cubic yttrium(III) oxide, Fe incorporated on the Y sublattice (Fe_Y), charge +1, spin 2, on the Y site with 6 O at a mean 2.28 Å, about Ci symmetry, nucleus: Y with 6 O at 2.23 to 2.43 Å, 3.47 Å from the atom with the most spin, mean of 2 alike
functional: r2SCAN on HSE06 geometries
remark: hardly checked against measurements for such a metal; the isotropic part lacks core polarization
isotropic part of the ⁸⁹Y hyperfine tensor: -1.11 MHz
axial component b of the ⁸⁹Y hyperfine tensor (where A∥ = a + 2b): -0.19 MHz